## trigonal TaMoCN [P3̄m1], neutral antisite tantalum on the molybdenum sublattice (Ta_{Mo}), calculated in a cell of 32 atoms
DFT (PBEsol) results
density of states within about 0.4 eV of the Fermi level: 0.290 states/eV per atom

## Ca4Al3GaO10 [Cm]
r2SCAN meta-GGA results
formation energy: -3.18 eV/atom

## (010)-oriented orthorhombic Nb₈Fe surface [Fmmm], film 9.7 angstroms in thickness
r2SCAN+rVV10 results
work function: 4.04 eV

## Y₇Pd₂S₂, film, in (010) orientation,, approximately 15 Å thick, indexed in the ordered unit cell, with La on the outermost Y sites
HSE06 hybrid DFT results
calculated band gap: 0.00 eV